[DFT (LDA)] an antiparallel bilayer of HfS2 sliding from AbC AcB to AbC BaC stacking, under a vertical pressure of 2 GPa, sites lettered from the bottom, anions in capitals (remark: not checked against measurements): Frenkel-Kontorova shear soliton energy = 0.898 eV/nm, line energy of a tensile domain wall in the Frenkel-Kontorova model = 1.396 eV/nm, tensile domain wall width (Frenkel-Kontorova model) = 5.45 nm
[RPBE//rev-vdW-DF2] reaction RuCp2* → Ru(Cp)* + (Cp)* on Ru(0001) precovered with 7.5 H per nm², simulation cell of 1.59 nm² in the surface plane (remark: DFT didn't follow the whole path): ETS − E(gas-phase reactant) = 2.30 eV
[PBEsol ΔSCF on r2SCAN+rVV10 geometries] a-InGaZnO4 (6.9 OH/nm²), surface In atom (bonded to 5 O; 4.1 Å below the adsorbate-free surface's top heavy atom; one of 2 alike) beside the adsorbed product of the step O-H* + O-Mg(C5H5)* → (O)2Mg* + CpH (earlier: MgCp2 binds at O-H and loses Cp as CpH), at a coverage of 0.86/nm² (remark: its lab check passed, but had no case like this; one small patch, and a learned potential made the glass; the surface is metastable, as it has a lower form; its calibration, in a metal, may not carry over; the product may have lower forms): In 3d5/2 XPS binding energy referred to the vacuum level of the surface before adsorption and calibrated to a single measured peak = 448.81 eV
[rev-vdW-DF2] the reaction Si(CH3)(CHCH2)* → SiCH3* + CH2CH* on Al-terminated θ-CuAl2(001) (remark: not checked against measurements): reaction energy with each species adsorbed separately = -0.21 eV